Calculated properties

r²SCAN run on 180° domain wall on (010) in polar orthorhombic (Pca21) HfO2, tetragonal pattern retained, polar layers in registry, εa = 0% and εb = +1.5% normal to the polar axis (remark: not checked against measurements) finished: wall energy = 348.4 mJ/m², barrier for the whole wall to move one step (with oxygen staying in its cation tetrahedron) = 86.8 mJ/m², change in polarization across the wall (with oxygen staying in its cation tetrahedron) = 99.7 μC/cm²